First-principles data

| Compound | Space group | Case | Functional | Remark | Result |
|---|---|---|---|---|---|
| 3C-SiC | F-43m | Fe on Si's site, 3C polytype, charge 0, spin 2, about C3v symmetry, nucleus: Fe with 4 C at 1.97 to 1.99 Å, part of the defect and with the most spin | HSE06 | transition-metal guests' couplings missed their lab check; may be spin-contaminated; the orbital term is left out, and may be large | principal ⁵⁷Fe hyperfine value (smallest in size) -7.21 MHz; principal ⁵⁷Fe hyperfine value (middle in size) -7.21 MHz; principal ⁵⁷Fe hyperfine value (largest in size) -14.5 MHz; core-polarization part of the isotropic ⁵⁷Fe hyperfine coupling -28.9 MHz |
| aqueous-phase deprotonation reaction [Zr(C₃H₃O₄)(OH)(H₂O)₄]²⁺ → [Zr(C₃H₂O₄)(OH)(H₂O)₄]⁺ + H⁺ | - | ligand, in any protonation state: malonate | PBE0-D3(BJ)/SMD//B3LYP-D4 with no outer waters and a literature proton hydration energy | the same calculation in ωB97M-V/SMD missed its lab check; the method's mean absolute error on like measurements is 4.1 log units | pKa at 25 °C -3.8 |
| A-type La₂O₃ | - | Sc at the La position (Sc_La), charge -1, spin 1/2, about Cs symmetry | HSE06 | the cell is far too small for this state | net spin on all the La atoms 0.51 electrons; net spin on all the O atoms 0.48 electrons; net spin on all the Sc atoms 0.01 electrons |
| the reaction SiH2Cl2* → SiH2Cl* + Cl* on Si-terminated tetragonal WSi2(112) precovered with 18.5 W per nm² | - | 1.24 nm² cell | rev-vdW-DF2 | this method missed its lab check on clean surfaces' barriers; the layer is metastable; only an estimate, as no saddle converged; it binds differently on the clean surface; further bonds break past the saddle | energy of the transition state less that on the clean surface, both relative to the gas -3.89 eV |
| beta-Ga2O3 | C2/m | Sn on Ga's site next to Zn on Ga's site, charge +1, spin 1/2, on the Ga site with 4 O at a mean 1.84 Å and the Ga site with 6 O at a mean 2.00 Å, about Cs symmetry, nucleus: Ga with 4 O at 1.83 to 1.87 Å, 4.44 Å from the atom with the most spin, mean of 2 alike | r2SCAN on HSE06 geometries | the isotropic part lacks core polarization; in a test radical the isotropic part was over 25% off the all-electron value | isotropic ⁶⁹Ga hyperfine coupling a -6.00 MHz; axial ⁶⁹Ga hyperfine coupling b (A∥ = a + 2b) 0.72 MHz |
| S at the asymmetric 60° grain boundary (-9 3 4)/(-5 -1 20) in C11b MoSi2 | - | lowest arrangement found, 3.32 solute atoms per nm² | RPBE | not checked against measurements; the solute changed the boundary's structure; counted from an added atom in the bulk, though it's lower there on a host's site; may not be converged with the cell's size; a lower structure may exist | segregation energy from an interstitial site in bulk MoSi2 (negative if bound) (mean per solute atom) -6.09 eV |
| Pca2_1 HfO₂:Mg with 3.12% Mg on the cation sublattice and 1.56% compensating plus 3.12% uncompensated V_O on the O sublattice | - | stress-free, one quasi-random Hf31MgO61 cell | r2SCAN+rVV10 | not checked against measurements | theoretical band gap (counting any defect levels) 1.83 eV |
| 2H-AlN | - | pair made of a native N interstitial and Hf at the Al position (Nᵢ–Hf_Al), in its lowest form at each charge | HSE06 | not checked against measurements | relaxation volume (charge +1, Fermi level at the valence band top) 17.4 Å³; relaxation volume (charge +1, Fermi level at the conduction band bottom) 24.4 Å³; slope of the formation energy with tensile biaxial strain in the (001) plane (charge +1, Fermi level at the valence band top) -368 meV/%; slope of the formation energy with tensile strain under uniaxial stress along [100] (charge +1, Fermi level at the valence band top, minimum over orientations) -170 meV/%; slope of the formation energy with tensile strain under uniaxial stress along [100] (charge +1, Fermi level at the valence band top, maximum over orientations) -71 meV/% |
| product complex of the gas-phase protolysis InCp + HCl → InCl + CpH | - | singlet | ωB97X-D3(BJ) | - | entropy at 298 K and 1 bar relative to the separated reactants -109.5 J/(mol K); total Hirshfeld charge on the first reactant's atoms 0.33 e |
| BAs | F4̄3m, No. 216 | in uniaxial strain normal to (110), lateral lattice held | r2SCAN | - | lowest phonon frequency (over a small supercell's wavevectors without the translations, negative if imaginary, at 21% tensile strain) 3.68 THz |
| CH₃CH₂I* → C₂H₅* + I* on Ru(0001) already carrying 5.9 × 10¹⁴ CH₃/cm² | - | 1.02 nm² cell | harmonic transition-state theory on r2SCAN+rVV10//rev-vdW-DF2 | the same calculation in rev-vdW-DF2 missed its lab check on clean surfaces' barriers; any barrier to entering the layer is left out | log10 of the reaction probability per collision from the gas (300 °C, if the layer doesn't block it) 0.0 |
| SiH₂(CH₃)₂ + BH₃ → SiH₃CH₃ + BH₂CH₃ (gas-phase ligand exchange) | - | - | ωB97X-D3(BJ) | - | Si-C distance (reacting bond in the first reactant) 1.87 Å; Si-C Mayer bond order (reacting bond in the first reactant) 1.10; Hirshfeld charge on the Si in the first reactant 0.34 e; B-H distance (reacting bond in the second reactant) 1.20 Å; B-H Mayer bond order (reacting bond in the second reactant) 0.98; Hirshfeld charge on the B in the second reactant 0.18 e |
| one Sr atom on free-standing monolayer 1T-HfSe2 with one Se vacancy in the upper face | - | where it lands from above | r2SCAN+rVV10 | the spin state depends on the k-mesh | Hirshfeld moment of Sr 0.01 μB; net spin moment 2 μB |
| monoclinic ZrO2 | P21/c | Ga on Zr's site next to Ti on Zr's site, charge -1, atom: O with 1 Ti at 1.99 Å, 2 Zr at 2.15 to 2.21 Å and 1 Ga at 2.47 Å, 2.0 Å from the defect | r2SCAN | - | Bader charge of O (ground state) -1.28 e; change in the Bader charge of O (from the perfect crystal) 0.08 e |
| polar Pca2_1 HfO₂(111) slab between the (0001) faces of two ruthenium electrodes shorted together | - | 6 cation planes thick, hcp Ru strained to fit the film, abrupt single-domain model, polarization counted from cubic fluorite, polarized from bottom to top, with one O vacancy just under cation plane 6 from the bottom (by its place in the cubic fluorite), on a site that is fourfold in the bulk, one per 45 Å², neutral cell | PBEsol with a finer k-mesh on r2SCAN+rVV10 geometries | not checked against measurements; the vacancy moved to another sort of site, and these values are for that one | vacancy formation energy (relative to O2 at 0 K, uncorrected) 3.96 eV |
| hexagonal GaN | - | Re at the Ga position (Re_Ga), charge +2, spin 1, about C3v symmetry, nucleus: N with 1 Re at 1.94 Å and 3 Ga at 2.03 Å, 1.94 Å from the atom with the most spin | r2SCAN on HSE06 geometries | in a test radical the isotropic part was over 25% off the all-electron value | isotropic ¹⁴N hyperfine coupling a 1.84 MHz; axial ¹⁴N hyperfine coupling b (A∥ = a + 2b) -1.61 MHz |
| HfO₂ | - | primary knock-on hafnium atom, monoclinic baddeleyite structure, axes a < b < c, β = 99°, bonded to 7 O, 192-atom cell at 0 K, kicked about 3° off the line of one of its bonds, away from that neighbour, 16° from pointing at a bonded neighbour, 68° from the c axis, on a line that passes 0.6 Å from the O atom 2.1 Å ahead, one trajectory after a recoil of 61.6 eV | r2SCAN molecular dynamics | - | number of vacant Hf sites left 1; number of vacant O sites left 0.00; number of atoms left out of place (interstitial, shifted or on another element's site) 1; number of atoms that took a like atom's site 2; final distance of the struck atom from its site 4.6 Å |
| the gas-phase ligand exchange VCl4 + SiH2Cl2 → VHCl3 + SiHCl3 | - | - | ωB97X-D3(BJ) | - | activation entropy at 298 K and 1 bar (from separated reactants, doublet path) -161.3 J/(mol K); zero-point contribution to the activation enthalpy (from separated reactants, doublet path) 4.5 kJ/mol |
| amorphous SiO2 with 4.1 OH per nm² | - | band of the Si-O stretch of O bonded to Hf and Si (mixed with the Si-O stretch of OH bonded to Si; one mode per cell) at the reacting site before the step O-H* + O-Hf(C5H5)(NMe2)2* → (O)2Hf(C5H5)(NMe2)* + HNMe2 (earlier: HfCp(NMe2)3 binds at O-H and loses NMe2 as HNMe2), 1.5 nm² cell | PBEsol | such values missed their lab check in r2SCAN+rVV10; one small patch, and a learned potential made the glass | harmonic wavenumber 957 cm-1 |
| VN | P6̄m2, No. 187 | Crᵢ diffusion | r2SCAN | not checked against measurements | migration barrier (along [001]) 1.10 eV; upper bound on the migration barrier (in all three dimensions) 1.64 eV; solution energy at the highest saddle (against bulk Cr) 10.11 eV |
| elementary step Ir(1,5-cyclooctadiene)(cyclopentadienyl)* → Ir(cyclo[CCH₂CH₂CHCHCH₂CH₂CH])(cyclopentadienyl)* + H* over Ir(211) | - | cod: 1,5-cyclooctadiene | RPBE//rev-vdW-DF2 | the barrier may be far too high, as the path may not begin at the reactant's lowest pose | energy of the transition state relative to the gas-phase reactant -0.15 eV |
| diamond-cubic Ge | Fd3̄m, No. 227 | substitutional S (S_Ge), charge +2, no free-carrier scattering, 1e20 defects/cm³ | HSE06 (partly with r2SCAN force constants) + T-matrix and Boltzmann transport | the same calculation in r2SCAN missed its lab check on dopants that give free carriers; from a small supercell, whose images affect the defect strongly | mean phonon-defect scattering rate from the mass change alone (0.5 THz) 0.0032 ns⁻¹; mean phonon-defect scattering rate from the mass change alone (1 THz) 0.054 ns⁻¹; mean phonon-defect scattering rate from the mass change alone (1.5 THz) 0.32 ns⁻¹; mean phonon-defect scattering rate from the mass change alone (2 THz) 2.1 ns⁻¹; mean phonon-defect scattering rate from the mass change alone (3 THz) 13 ns⁻¹; mean phonon-defect scattering rate from the mass change alone (4 THz) 17 ns⁻¹ |
| amorphous In-Ga-O with In:Ga = 1:5 | - | Ga atom (bonded to 6 O at 1.89 to 2.17 Å), defect-free, quenched sample 3 | HSE06 on r2SCAN geometries | such values missed their lab check; a learned potential made the glass | quadrupole coupling C_Q of ⁷¹Ga -17.9 MHz |
| rutile GeO₂ | P4₂/mnm, No. 136 | Ge monovacancy (V_Ge), net spin 1 μB at charge -3 and 0 μB at charge -4 | r2SCAN + one-dimensional multiphonon theory with HSE06 coupling | from an extrapolated curve; other routes probably dominate; such values missed their lab check badly, and real capture can be far faster | direct multiphonon capture cross-section at 300 K (hole capture at charge -4) 5.6e-16 cm² |